r2SCAN+rVV10 gives Y5PtTe4 (I4/mmm) a cell volume per atom of 28.0 Å3/atom.

r²SCAN predicts that AlSnS2 (R-3m) has a n(Al 3p) per atom summed over filled states of 1.7, a n(Sn 5s) per atom summed over filled states of 1.7, an occupied Sn 5s band center relative to the Fermi level of -6.34 eV, a n(Sn 5p) per atom summed over filled states of 2.0, an occupied Sn 5p band center relative to the Fermi level of -3.07 eV and a n(S 3p) per atom summed over filled states of 4.7.

r2SCAN+rVV10 predicts that FrAuS2 (Cmcm) has an electron effective mass m* of 0.76 m_e.

r2SCAN+rVV10 shifted to the HSE06 gap gives CsAgPdBr6 (P312) an ordinary-ray index of refraction at a wavelength of 589 nm of 2.24 and a real part of the refractive index for E ∥ c at 589 nm of 2.30.

r²SCAN predicts that ScCoSi2 (Immm) has an ε″ (interband, 3 eV) of 17 and an ε″ (interband, 5 eV) of 11.

r2SCAN+U+rVV10 gives K2AgMnBr6 (P21/c) a total magnetic moment per atom of 0.40 Bohr magnetons per atom.

r²SCAN gives Sr2Ni3CuSi2 (P3m1) a small-sphere absorption in water over the 400–700 nm range of 29 μm²/μm³ and a small-sphere absorption in water over the 700–1350 nm range of 5.5 μm²/μm³.

r2SCAN+rVV10 predicts that Cu2As4S3Cl2 (P21/m) has a n(Cu 3d) per atom summed over filled states of 9.7, a copper 3d band centre (filled states only, valence band top at zero) of -1.28 eV, a n(As 4s) per atom summed over filled states of 1.8, an arsenic 4s band centre (filled states only, valence band top at zero) of -10.34 eV, a n(As 4p) per atom summed over filled states of 3.0 and a n(S 3p) per atom summed over filled states of 4.4.

r²SCAN gives CaAuZn11 (C2/m) a small-sphere absorption in water over the 400–700 nm range of 11 μm²/μm³ and a small-sphere absorption in water over the 700–1350 nm range of 2.8 μm²/μm³.

r²SCAN gives ordered Ag3In0.2Al0.8 (P4/mmm) a bare conduction-electron plasma energy Ep of 7.96 eV, a minimum principal-axis bare plasma energy ħω_p,min of 7.69 eV, a −ε1/ε2 at 633 nm of 1.4, a solar energy absorption of an opaque layer of 19 %, a luminous transmittance of a 10 nm thick film of 36 % and a bandwidth of hyperbolic dispersion of 0.00 eV.

r2SCAN+rVV10 gives Sr4SbPBr2 (P2/m) an electron effective mass m* of 0.44 m_e.

r²SCAN gives TiW3B4 (Pmm2) a modulus of rigidity of 225 GPa, an elastic modulus (E) of 549 GPa, a Poisson's ratio ν of 0.22, a D_calc of 13 g/cm3, a bulk modulus B of 326 GPa and a universal elastic anisotropy (AU) of 0.11.

r2SCAN+U+rVV10 predicts that BaMnSn2F8 (P-1) has a hole effective mass at 6° from [110] of 7.5 m_e and a hole effective mass at 22° from [1−10] of 38 m_e.

r²SCAN gives L10 NiPt (P4/mmm) a lightness in the CIE L*a*b* color space of 86, a CIE a* of 1, a CIE b* of 3 and a CIELAB chroma of 3.

HSE06 gives CrO(PO4) (Cc) a magnitude of the largest Cr magnetic moment within atomic spheres of 0.85 Bohr magnetons and a magnitude of the largest O magnetic moment within atomic spheres of 0.22 Bohr magnetons.

r²SCAN gives V5W4 (P-3m1) (remark: metallic, and in good metals electrons carry most of the heat) a κe (Wiedemann–Franz, 300 K) of 59 W/m-K, a Pugh's ductility index (B/G) of 5.31, a compressional wave velocity of 4.91 km s⁻¹, a vt of 1.91 km s⁻¹, an average speed of sound of 2.16 km s⁻¹, a θ_Debye of 265 K and a lower limit of lattice thermal conductivity of 0.82 W/m-K.